DFT results

Q: What does r²SCAN+rVV10+SOC give for Ga4Zn2InMgBa2 (space group #21) (-1.5% biaxial strain in (001), no Poisson relaxation) (remark: doubtful)?
A: The DOS near EF (about ±0.2 eV) is 0.394 states/eV per atom.

Q: What does DFT-r2SCAN give for HfMg intermetallic (space group #129) (at the lattice parameters of HfCd)?
A: The DOS near EF (about ±0.2 eV) is 0.540 states/eV per atom, the intraband plasma frequency ωp (isotropic average) is 4.113 eV, the intraband plasma energy for polarisation parallel to the basal plane is 4.467 eV, the ħω_p,c is 3.293 eV, the (ρλ)_avg over directions is 17.29 10⁻¹⁶ Ω m² and the ρ0λ within the basal plane is 14.76 10⁻¹⁶ Ω m².

Task: estimate the DFT-r2SCAN result for V3Ti intermetallic (space group #65).
Answer: DOS near EF (about ±0.4 eV) 1.574 states/eV per atom and highest zone-center phonon frequency of the computed cell 262.2 cm-1

Q: What does DFT-HSE06 give for the rubidium copper gold carbide Rb2CuAuC4 (space group #47) (P = 1.5 GPa)?
A: The first-shell C bond distance (max.) is 1.238 Å and the volume change is -8.611 %.